Simulation summary

At the r2SCAN meta-GGA level, a Na_Cr center in Cr3Si in Pm-3n, No. 223 (1 in 24) (remark: doubtful) shows a lattice constant a of 4.519 Å, a mean distance from the doped site to its 14 nearest neighbours of 2.673 Å and a change in volume per atom of 2.615 %.
According to r2SCAN meta-GGA, the (010) surface of AgNi2GaF8 in Cmmm (10.1 Å film) has a net magnetic moment of 0.3 μB per atom.
At the r2SCAN+D4 level, the AgCu9(100) surface in C2/m, No. 12 (12.1 Å film) shows a density of states within about 0.2 eV of the Fermi level of 0.312 states/eV per atom.
According to r2SCAN meta-GGA, a V_N (q = 0) center (4-fold site) in Zr5N5O2 in C2/m, No. 12 (36-atom cell, from the pure elements) has a formation energy of 3.7 eV.